Y4ZnSe3 (I4/mmm), V_Y^{×} (next to 5 Se and 1 Zn), 32-atom supercell, elemental reference states / r2SCAN+SOC / energy of formation 2.18 eV
Mn2CoSn3 (Cmmm), Ge_Sn (site 2 of 2), substitution level 1/18 / r2SCAN / DOS within ~0.4 eV of E_F 0.536 states/eV per atom / spin polarization near E_F -10.17 % / total spin moment m_s of the cell 47.48 Bohr magnetons / maximum local spin moment 3.472 Bohr magnetons
Sr4TeSeH4 (P2/m) / r2SCAN / energy of mixing ΔE_mix (reference states: Sr2TeH2 and Sr2SeH2, both in space group I4/mmm) 10.98 meV per atom
NbIr (Pmma), Hf_Nb (site 1 of 2), substitution level 1/12 / PBEsol / DOS within ~0.4 eV of E_F 0.860 states/eV per atom